{"formula": "tetragonal Fe4Rh5Cu(1 0 1) surface", "sg": "P4/mmm", "case": "t_film = 8.8 Å", "xc": "r²SCAN", "work function [eV]": 4.0}
{"formula": "hexagonal Ru5Pt", "sg": "P-62m", "case": "Au_Ru center (next to 3 Pt and 9 Ru), sublattice concentration 1/30", "xc": "r2SCAN+SOC", "density of electronic states g(E) within roughly 0.4 eV on either side of the Fermi level [states/eV per atom]": 0.943}